DFT results

rhombohedral Cu₂PtCl₆ (R3̄, rhombohedral) / r2SCAN+rVV10 shifted to the HSE06 gap / zero-frequency electronic refractive index 2.58 / optical dielectric constant 6.66 / refractive index n (λ = 589 nm) 4.67 / long-wavelength birefringence 0.431 / birefringence at 589 nm 1.895 / threshold energy for direct absorption of 1 per micrometer 2.09 eV
BaTaS3 (Pm-3m) / r2SCAN meta-GGA / colour parameter L* 54 / a* coordinate in CIELAB color space 0.00 / b* value -20 / CIE 1976 a,b chroma 20
trigonal BaPt(AsO₄)₂ (P3̄, trigonal) / r2SCAN meta-GGA / electron occupation of the 4p subshell per arsenic atom 1.2 / centre of gravity of the occupied As 4p states with respect to the top of the valence band -5.11 eV / electron occupation of the 2p subshell per oxygen atom 5.0 / centre of gravity of the occupied O 2p states with respect to the top of the valence band -3.01 eV
triclinic C₁₂H₁₆N₂O₁₂ (P1̄, triclinic) / r2SCAN+rVV10 shifted to the HSE06 gap / zero-frequency electronic refractive index 1.63 / optical dielectric constant 2.67 / refractive index n (λ = 589 nm) 1.66 / long-wavelength birefringence 0.232 / birefringence at 589 nm 0.248 / Abbe number V_d 44
tetragonal NiPd₂Zn₄ (I4/mmm, tetragonal) / r2SCAN meta-GGA / bulk resistivity times mean free path along the axis where the product is largest 10.4 ×10⁻¹⁶ Ω m²
tetragonal SrCrNiAs₂ (I4̄m2, tetragonal) / r2SCAN meta-GGA / modulus of rigidity 35.9 GPa / Young modulus 91.6 GPa / ν 0.27 / density 5.89 g/cm3 / inverse volume compressibility 66.9 GPa / universal anisotropy index A^U 0.49
rhombohedral Ba₄NpPu₃O₁₂ (R3̄, rhombohedral) / r2SCAN+U / mean atoms-in-molecules (AIM) basin volume for Ba 24.4 Å³ / mean atoms-in-molecules (AIM) basin volume for Np 16.1 Å³ / mean atoms-in-molecules (AIM) basin volume for Pu 15.8 Å³ / mean atoms-in-molecules (AIM) basin volume for O 15.1 Å³
tetragonal Ac₂O₂Te (I4/mmm, tetragonal) / r2SCAN meta-GGA / basal-plane hole effective mass 0.45 m0 / c-axis hole effective mass 3.0 m0
K2TlUSe4 (P2/m) / r2SCAN+rVV10 / volume 31.0 Å3/atom
triclinic FeGa₂SeS₃ (P1, triclinic) / r2SCAN meta-GGA / pressure coefficient of the band gap dE_g/dP -12.7 meV/GPa / calculated band gap volume deformation potential 0.59 eV / calculated dE_g^dir/d ln V 0.41 eV / d ln μ/d ln V of the magnetic moment μ 0.07 / inverse volume compressibility 46.1 GPa
rhombohedral Rb₄Bi₃UTe₈ (R3̄m, rhombohedral) / r2SCAN+rVV10 / ΔE_f -0.85 eV per atom
tetragonal Ca₅AuSi₂ (I4/mcm, tetragonal) / r2SCAN meta-GGA / imaginary dielectric function ε_2 (interband only) at 0.5 eV 34 / imaginary dielectric function ε_2 (interband only) at 0.75 eV 24 / imaginary dielectric function ε_2 (interband only) at 1 eV 15 / imaginary dielectric function ε_2 (interband only) at 1.25 eV 15 / imaginary dielectric function ε_2 (interband only) at 1.5 eV 15 / imaginary dielectric function ε_2 (interband only) at 2 eV 12
PbTa2V2O11 (R-3m) / r2SCAN meta-GGA / E(VB) − E(VB−1) 0.08 eV
cubic Zr₆AuIn (Pm3̄, cubic) / r2SCAN meta-GGA / ħω_p 3.17 eV / RMS Fermi velocity 3.07 ×10⁵ m/s / ρ·λ 16.4 ×10⁻¹⁶ Ω m²
Mg2Pd4In3 (P-3m1) / r2SCAN meta-GGA / mean atoms-in-molecules (AIM) basin volume for Mg 5.8 Å³ / mean atoms-in-molecules (AIM) basin volume for Pd 22.0 Å³ / mean atoms-in-molecules (AIM) basin volume for In 19.2 Å³
trigonal Pm₂TeS₂ (P3̄m1, trigonal) / r2SCAN+rVV10 / electron effective mass m_n* (density of states) 0.90 m0 / N_c at 300 K 2.1e+19 per cm³ / energy separation to the next conduction band 1.28 eV / hole mass 0.55 m0 / hole DOS effective mass 0.51 m0 / hole effective density of states (Nv) at 300 K 9.1e+18 per cm³
tetragonal AcFePH (P4/nmm, tetragonal) / r2SCAN meta-GGA / solar absorptance of an opaque sample 61 % / T_lum (film thickness 10 nm) 38 % / width of the hyperbolic region 0.00 eV / average interband ε₂ between 800 and 2500 nm 12
monoclinic BaWF₇ (P2₁/c, monoclinic) / r2SCAN+U / compression modulus 24 GPa
monoclinic La(OH)₂I (P2₁/m, monoclinic) / r2SCAN shifted to the HSE06 gap / threshold energy for direct absorption of 1 per micrometer 4.42 eV / calculated absorption onset relative to the band gap 0.26 eV / threshold energy for direct absorption of 10 per micrometer 4.94 eV / direct optical absorption coefficient α at λ = 589 nm 0.00 per μm / limiting efficiency of a 0.5-micrometre-thick solar cell based on the direct absorption spectrum 0.0 %
monoclinic CsCrH₄ (C2/m, monoclinic) / HSE06 hybrid DFT / calculated smallest direct gap 2.83 eV
orthorhombic ScFe₆Zn₆ (Immm, orthorhombic) / r2SCAN meta-GGA / m(Sc) -0.51 μB
monoclinic C₆H₁₅NO₈ (P2₁, monoclinic) / r2SCAN+rVV10 / ΔE_f -0.72 eV per atom
NbVSi (Pnma) / r2SCAN meta-GGA / Re ε_r at 633 nm wavelength 2.6 / imaginary relative permittivity (2nk) at 633 nm 23
Li4VBr6F (Cm) / HSE06 hybrid DFT / calculated energy gap 2.84 eV
trigonal NiRhAsO₆ (P3̄1c, trigonal) / r2SCAN+U / first-neighbor distance r(As–O) 1.84 Å / first-neighbor distance r(Rh–O) 1.95 Å / first-neighbor distance r(Ni–O) 2.09 Å
monoclinic Rh₃Zn₇ (C2/m, monoclinic) / r2SCAN meta-GGA / Re ε_r at 633 nm wavelength -3.8 / imaginary relative permittivity (2nk) at 633 nm 13
monoclinic C₁₀H₁₃N₃O₃ (P2₁, monoclinic) / r2SCAN+rVV10 / ΔE_f -0.18 eV per atom
copper molybdate-III (P1̄, triclinic) / r2SCAN meta-GGA / modulus of rigidity 53.3 GPa / Young modulus 137 GPa / ν 0.28 / density 5.56 g/cm3 / inverse volume compressibility 74.6 GPa / universal anisotropy index A^U 2.7 [experiment: bulk modulus 68 GPa (γ, powder, third-order Birch-Murnaghan fit, B0' = 3.1, high-pressure XRD)]
monoclinic Ca₂SbBr (C2/c, monoclinic) / r2SCAN+rVV10 shifted to the HSE06 gap / calculated absorption onset relative to the band gap 0.38 eV / threshold energy for direct absorption of 10 per micrometer 2.42 eV / direct optical absorption coefficient α at λ = 589 nm 3.2 per μm / limiting efficiency of a 0.5-micrometre-thick solar cell based on the direct absorption spectrum 17.0 %
orthorhombic CaSn₂S₄ (Ama2, orthorhombic) / r2SCAN+rVV10 shifted to the HSE06 gap / calculated absorption onset relative to the band gap 0.46 eV / threshold energy for direct absorption of 10 per micrometer 2.43 eV / direct optical absorption coefficient α at λ = 589 nm 0.00 per μm / limiting efficiency of a 0.5-micrometre-thick solar cell based on the direct absorption spectrum 11.7 %
CoCO3 (Cmcm) / r2SCAN+U / mean local plus induced spin moment per Co atom 3 μB
orthorhombic Y₄BTe₃ (Cmmm, orthorhombic) / r2SCAN+rVV10 / imaginary dielectric function ε_2 (interband only) at 3 eV 6.8 / imaginary dielectric function ε_2 (interband only) at 5 eV 9.1